Q: What does r2SCAN+D3(BJ) give for rhombohedral Sc2CF2 in No. 166?
A: The atomic volume is 13.0 A^3/atom.